First-principles data

| compound | symmetry | system | theory | remark | result | measured |
|---|---|---|---|---|---|---|
| (40$\bar{1}$) BiTi$_5$ surface | P2$_1$/m | - | r2SCAN+rVV10 | - | specific surface energy 1.5 J m⁻² | - |
| HgMgSeS | P3m1 | - | DFT-HSE06 | - | theoretical energy band gap 1.3 eV | - |
| MgB$_2$C$_2$ | Cmce | - | DFT-HSE06 | - | theoretical direct band gap 2.02 eV | - |
| ScNbGe | I4/mmm | (001) surface | DFT-r2SCAN | - | r2SCAN-calculated energy of nondissociative adsorption of H$_2$ -0.19 eV | - |
| NbTiLiO$_5$ | Pnma | - | DFT-r2SCAN | - | magnetic moment 0.0 μB per atom | - |
| tetragonal CoBa$_2$Si$_2$O$_7$ | - | - | DFT-HSE06 | - | site magnetic moment (max.) 2.55 Bohr magnetons; μ$_{0M}$ 0.00 T; lowest energy among non-FM spin configurations, referenced to FM -3 meV per magnetic atom | - |
| Heusler SnMnCo$_2$ | - | interstitial N (N$_{\mathrm{i}}$) | DFT-r2SCAN | - | binding energy of a single interstitial N atom -1.25 eV; volume change on inserting one N atom 13.2 Å³; net cell magnetic moment change ΔM for one added N atom 1.66 Bohr magnetons | - |
| ZnCd$_3$Ag$_8$Si$_4$Te$_8$Se$_8$ | C2 | - | r2SCAN+rVV10 | - | formation energy -0.3 eV atom⁻¹ | - |
| Sr$_4$GeAs$_4$ | P$\bar{4}$3n | - | r2SCAN+rVV10 | - | modulus of elasticity in shear 30 GPa; elastic modulus 74 GPa | - |
| Nb$_3$K$_2$F$_9$ | C2/m | - | DFT-HSE06 | - | theoretical direct band gap 2.25 eV | - |
| (310) VNb$_3$ surface | Cmcm | - | DFT-r2SCAN | - | specific surface energy 2.3 J m⁻² | - |
| Si$_2$BP | Pna2$_1$ | - | DFT-r2SCAN | - | magnetic moment 0.0 μB per atom | - |
| Ta$_3$Bi$_7$O$_{18}$ | C2/m | - | DFT-r2SCAN | - | magnetic moment 0.0 μB per atom | - |
| (100) HgLiAsO$_4$ surface | I$\bar{4}$ | - | band alignment (HSE06, as a correction to r2SCAN+rVV10) | - | lower of the HSE06 electron and hole injection barriers from GaAs -1.70 eV; E$_v$(GaAs) − E$_v$ (HSE06, lowest-energy facet) 3.54 eV; conduction-band discontinuity with respect to GaAs (HSE06 hybrid functional, lowest-energy surface) -1.70 eV | - |
| BaAl2Si2O8 | P-3 | - | DFT-r2SCAN | - | bulk modulus B$_0$ 89 GPa | - |
| InSc$_3$Na$_4$Si$_8$O$_{24}$ | P2 | - | DFT-r2SCAN | - | electronic contribution to the dielectric constant from r2SCAN 2.93 | - |
| Ir$_4$BiBa$_5$O$_{18}$ | P1 | - | DFT-r2SCAN | the magnetic order is undecided | magnetic moment 0.0 μB per atom | - |
| Ag16Sn7WTe8S16 | Fmm2 | - | DFT-HSE06 | - | theoretical energy band gap 0.8 eV | - |
| half-Heusler SnAuSc | - | - | DFT-HSE06 | - | theoretical energy band gap 0.3 eV | - |
| CrY$_{11}$F$_{36}$ | P1 | - | DFT-HSE06 | - | theoretical energy band gap 5.5 eV | - |
| B2 GaRh | Pm$\bar{3}$m | - | DFT-r2SCAN | - | magnetic moment 0.0 μB per atom | - |
| KInO2 | R-3m | (10-14) surface | r2SCAN+rVV10 | - | VBM depth below vacuum 4.6 eV | - |
| Mo$_2$VC$_2$ | P$\bar{3}$m1 | no spin | DFT-r2SCAN | - | theoretical energy band gap 0.0 eV | - |
| FeMg$_2$F$_6$ | P4$_2$/mnm | - | r2SCAN+U | - | calculated density 3.56 g/cm^3; signed distance to the hull of all other phases (positive above) 6 meV/atom | - |
| BiPdBa | P$\bar{6}$m2 | - | DFT-r2SCAN | - | atomic volume 32 Å³/atom | - |
| ordered Ga$_{0.5}$Al$_{0.5}$N | P3m1 | - | r2SCAN+rVV10 | - | atomic volume 11 Å³/atom | - |
| (10$\bar{1}$0) hexagonal OsB surface | - | - | RPBE | on the Os side of (10−10), next to Os | dissociation barrier of adsorbed N$_2$ (RPBE) 1.92 eV; RPBE energy barrier for dissociative chemisorption of N$_2$(g) 1.28 eV; DFT-RPBE energy of side-by-side N$_2$ dissociation products 0.66 eV; transition-state energy E$_{TS}$ for dissociative adsorption of N$_2$ with the RPBE functional 1.282 eV | - |
| layered perovskite MoSr$_2$O$_4$ | I4/mmm | - | DFT-PBEsol | - | bulk modulus B$_0$ 152 GPa | - |
| WLa$_2$N$_3$ | Immm | - | DFT-r2SCAN | - | formation energy -1.3 eV atom⁻¹ | - |
| Pr2ErSi2 | P4/mbm | - | DFT-r2SCAN | 4f moments left out; the magnetic order is undecided | site magnetic moment (max.) 0.05 Bohr magnetons; μ$_{0M}$ 0.03 T; unsigned degree of spin polarisation at E$_F$ 1 %; lowest energy among non-FM spin configurations, referenced to FM 0.0 meV per magnetic atom | - |
| MgAlO$_5$P | P2$_1$/c | - | DFT-r2SCAN | - | formation energy -3.0 eV atom⁻¹ | MgAlO5P (phase not stated): formation enthalpy = -2405 kJ/mol |
| orthorhombic perovskite InBiO$_3$ | Pna2$_1$ | - | DFT-r2SCAN | - | calculated density 8.73 g/cm^3; cohesive energy (E$_{coh}$) 4.18 eV atom⁻¹ | - |